First-principles data

| formula | system | theory | remark | result |
|---|---|---|---|---|
| B_Si defect 0.4 Å beneath the Sc-terminated (010) surface of ScSi | axes c < a < b | rev-vdW-DF2 | run without spin, though it may be magnetic | B z-coordinate relative to the top atoms of the clean slab (positive towards vacuum) -0.78 Å; off-site relaxation distance of boron 0.38 Å; nearest-neighbor B–Si distance 2.16 Å; atoms-in-molecules (AIM) charge of boron -1.73 e; max. host atom displacement 0.16 Å |
| subsurface interstitial B under the Al/Ni-terminated NiAl(110) surface | 1.4 B atoms/nm², most stable site 2.15 to 4.3 Å deep | rev-vdW-DF2 | a whole plane shifted sideways, so it may depend on the slab's size | B z-coordinate relative to the top atoms of the clean slab (positive towards vacuum) -2.56 Å; nearest-neighbor B–Ni distance 1.91 Å; nearest-neighbor B–Al distance 2.06 Å; atoms-in-molecules (AIM) charge of boron -1.43 e |
| B in place of one Si atom in the top plane of the Si-terminated hexagonal MoSi2(10-11) surface | B shifts off the site during geometry optimization | rev-vdW-DF2 | metastable, as a structure with a displaced host atom lies lower | B z-coordinate relative to the top atoms of the clean slab (positive towards vacuum) -0.23 Å; off-site relaxation distance of boron 1.21 Å; nearest-neighbor B–Si distance 1.99 Å; nearest-neighbor B–Mo distance 2.10 Å; atoms-in-molecules (AIM) charge of boron -0.99 e; max. host atom displacement 0.25 Å |
| B in place of one Nb atom 1.2 Å below the Si-terminated NbSi2(10-12) surface | B relaxes off the site | rev-vdW-DF2 | metastable, as the impurity lies lower away from the site | B z-coordinate relative to the top atoms of the clean slab (positive towards vacuum) -1.83 Å; off-site relaxation distance of boron 1.04 Å; nearest-neighbor B–Si distance 2.05 Å; nearest-neighbor B–Nb distance 2.50 Å; atoms-in-molecules (AIM) charge of boron -1.19 e; max. host atom displacement 1.13 Å |
| B in place of one Al atom 2.4 Å below the Al(111) surface | B relaxes off the site | rev-vdW-DF2 | a whole plane shifted sideways, so it may depend on the slab's size; metastable, as a structure with a displaced host atom lies lower | B z-coordinate relative to the top atoms of the clean slab (positive towards vacuum) -0.88 Å; off-site relaxation distance of boron 2.02 Å; nearest-neighbor B–Al distance 2.17 Å; atoms-in-molecules (AIM) charge of boron -3.13 e; max. host atom displacement 1.06 Å |
| B in place of one Ru atom 0.8 Å below the stepped Ru(10-15) surface | - | rev-vdW-DF2 | - | B z-coordinate relative to the top atoms of the clean slab (positive towards vacuum) -1.08 Å; off-site relaxation distance of boron 0.48 Å; nearest-neighbor B–Ru distance 2.24 Å; atoms-in-molecules (AIM) charge of boron -0.10 e; max. host atom displacement 0.19 Å |
| B in place of one W atom 3.1 Å below the W(100) surface | B relaxes off the site | rev-vdW-DF2 | - | B z-coordinate relative to the top atoms of the clean slab (positive towards vacuum) -3.90 Å; off-site relaxation distance of boron 0.83 Å; nearest-neighbor B–W distance 2.32 Å; atoms-in-molecules (AIM) charge of boron -0.69 e; max. host atom displacement 0.09 Å |
| interstitial B in the subsurface of Si-terminated C54-TiSi₂(111) | axes a < b < c, 1.5 B atoms/nm², most stable site 2.15 to 4.3 Å deep | rev-vdW-DF2 | the clean surface is partly reconstructed | B z-coordinate relative to the top atoms of the clean slab (positive towards vacuum) -3.29 Å; nearest-neighbor B–Si distance 1.99 Å; atoms-in-molecules (AIM) charge of boron -2.00 e |